With r²SCAN+rVV10, we obtain for Mn₂VTe₅ (space group No. 12) a magnetic moment per atom of 1.15 μB per atom.
Calculations on ZrRuO₄ (space group No. 18) with r2SCAN yield a magnetic moment per atom of 0.00 μB per atom.
Calculations on MnCr₂O₄ (space group No. 227) with r2SCAN yield a magnetic moment per atom of 0.29 μB per atom. Experiment gives it a saturation moment per atom of 0.176 μB.
With r2SCAN, we obtain for GeIr₂O₅ (space group No. 9) a magnetic moment per atom of 0.01 μB per atom.
With r2SCAN, we obtain for Sn₂C (space group No. 164) (remark: the magnetic order is undecided) a magnetic moment per atom of 0.02 μB per atom.
Calculations on ZnSnSiO5 (space group Pnnm) with r²SCAN+rVV10 yield a magnetic moment per atom of 0.00 μB per atom.
Calculations on CaNbO3 (space group Pnma) with PBEsol yield a magnetic moment per atom of 0.00 μB per atom.
Calculations on AlSi (space group No. 13) with r2SCAN yield a magnetic moment per atom of 0.00 μB per atom.
With r2SCAN, we obtain for BaLaSbO₅ (space group No. 2) a magnetic moment per atom of 0.00 μB per atom.
Calculations on Fe₁₁CuAl₂₂ (space group No. 99) with r2SCAN yield a magnetic moment per atom of 0.00 μB per atom.
Calculations on Ca₂SnS₄ (space group No. 55) with r²SCAN+rVV10 yield a magnetic moment per atom of 0.00 μB per atom.
Calculations on Zr₃TaRe₄ (space group No. 229) with r2SCAN yield a magnetic moment per atom of 0.00 μB per atom.
Calculations on CrHfO5 (space group R-3m) with r²SCAN+rVV10 yield a magnetic moment per atom of 0.00 μB per atom.
Calculations on KVO3 (space group Pbcm) with r²SCAN+rVV10 yield a magnetic moment per atom of 0.00 μB per atom.
Calculations on CrIrSi₂ (space group No. 221) with r2SCAN yield a magnetic moment per atom of 0.00 μB per atom.
Calculations on In₄SnSb₂Se (space group No. 121) with r²SCAN+rVV10 yield a magnetic moment per atom of 0.00 μB per atom.
Calculations on Co₂VO₅ (space group No. 12) with r²SCAN+U yield a magnetic moment per atom of 0.00 μB per atom.
Calculations on NaCaY₂Mn₂Zr₂O₁₂ (space group No. 9) with r2SCAN yield a magnetic moment per atom of 0.35 μB per atom.
With r²SCAN+rVV10, we obtain for ScPtGe₂As₅ (space group No. 11) a magnetic moment per atom of 0.00 μB per atom.
Calculations on Nb₂MoO₇ (space group No. 15) with HSE06+D3 (remark: the magnetic order is undecided) yield a magnetic moment per atom of 0.20 μB per atom.
With r²SCAN+U+rVV10, we obtain for Tl₂TiO₅ (space group No. 62) a magnetic moment per atom of 0.00 μB per atom.
Calculations on AlTiN (space group R3m) with r2SCAN (remark: the magnetic order is undecided) yield a magnetic moment per atom of 0.02 μB per atom.
With HSE06, we obtain for SrCuZnF7 (space group P21/c) a magnetic moment per atom of 0.00 μB per atom.
With r2SCAN, we obtain for Zn₂Al₂O₅ (space group No. 194) a magnetic moment per atom of 0.00 μB per atom.
With r2SCAN, we obtain for BaNiAlSi₂ (space group No. 164) a magnetic moment per atom of 0.00 μB per atom.
With r2SCAN, we obtain for MnFeAs₂ (space group No. 26) a magnetic moment per atom of 0.00 μB per atom.
Calculations on Sc2ZrTaN5 (space group Cmcm) with r2SCAN yield a magnetic moment per atom of 0.00 μB per atom.
Calculations on Sr₉LaNi₅O₂₀ (space group No. 44) with r2SCAN (remark: the magnetic order is undecided) yield a magnetic moment per atom of 0.05 μB per atom.
With rev-vdW-DF2, we obtain for MoS₃ (space group No. 148) a magnetic moment per atom of 0.00 μB per atom.
With r2SCAN, we obtain for Pd₆B (space group No. 15) a magnetic moment per atom of 0.00 μB per atom.
Calculations on Zn₆Mn₂As₂Te₅ (space group No. 137) with r²SCAN+rVV10 yield a magnetic moment per atom of 0.00 μB per atom.
With r2SCAN, we obtain for γ-Ge3N4 (space group Fd-3m) a magnetic moment per atom of 0.00 μB per atom.